Calculations on PdCo$_3$Ni$_2$ (space group No. 187) (-1% biaxial strain in the (11-20) plane) with PBEsol+DMFT yield a largest long-lived d-shell local moment in the paramagnetic state of 1.261 μ_B, a largest instantaneous d-shell magnetic moment of 1.764 μ_B and a mass enhancement m*/m of 2.884. Calculations on CrMn2Ga (space group Fm-3m) with PBEsol+DMFT (remark: doubtful: the result may owe much to the strain of another method's geometry) yield a largest long-lived d-shell local moment in the paramagnetic state of 4.114 μ_B and a largest instantaneous d-shell magnetic moment of 4.247 μ_B. With PBEsol+DMFT, we obtain for MoPt (space group P21/m) a largest long-lived d-shell local moment in the paramagnetic state of 0.100 μ_B, a largest instantaneous d-shell magnetic moment of 1.780 μ_B and a mass enhancement m*/m of 1.091. Calculations on AlMnV (space group No. 107) with PBEsol+DMFT yield a largest long-lived d-shell local moment in the paramagnetic state of 0.281 μ_B, a largest instantaneous d-shell magnetic moment of 1.899 μ_B and a mass enhancement m*/m of 1.358.